First-principles data

## Nb₃WSe₈ in P6̄m2
vdW-DF2 results
electronic DOS in a window of about ±0.4 eV centered on the Fermi energy: 0.631 states/eV per atom

## Re₂W₂S₅Te₃ in P3m1, under biaxial strain of +2% in the (0001) plane
WC results
electronic DOS in a window of about ±0.4 eV centered on the Fermi energy: 0.419 states/eV per atom

## In₆NSb₂PAs₂ in Cm
hybrid DFT (HSE06) results
electronic DOS in a window of about ±0.4 eV centered on the Fermi energy: 0.075 states/eV per atom

## Mo₃NbSe₇Te in P3m1, under biaxial strain of -1% in the (0001) plane
DFT-LDA results
electronic DOS in a window of about ±0.4 eV centered on the Fermi energy: 0.280 states/eV per atom